formula, case, theory, remark, calculated E_gap (counting any defect levels) [eV]
wurtzite GaN with Zn on 8.33% of the cation sites and Ti on 8.33% of the cation sites, "(0001) film at 0% biaxial strain, one quasi-random Ga40Zn4Ti4N48 cell", PBEsol, the same calculation in HSE06 missed its lab check, 1.61
"cobalt-doped ZrO2 in the polar Pca2_1 phase, Co on 9.38% of cation sites with compensating V_O on 4.69% of O sites", "no applied stress, one SQS realization with cell contents Zr29Co3O61", LDA, not checked against measurements, 0.09